| Crystal | Case | Method | Remark | Initial-state O 1s core-level shift (CLS) from the mean O binding energy in the defect-free film [eV] | Initial-state O 1s core-level binding energy shift relative to the same atom in the defect-free structure [eV] |
|---|---|---|---|---|---|
| amorphous-phase InGaZnO$_{4}$ | O atom (bonded to 1 In, 1 Ga and 2 Zn; 3.39 Å from the defect) at an O vacancy (charge +2; the missing O was bonded to 2 Ga and 1 Zn; nearest metals Ga at 2.3 Å, Zn at 2.6 Å, Ga at 3.0 Å, Ga at 3.4 Å and Zn at 3.4 Å) | r²SCAN | not checked against measurements; a learned potential made the glass; without the cell's charged background, about 0.2 eV higher per unit of positive charge; with the core hole its sign may differ | 0.01 | 0.05 |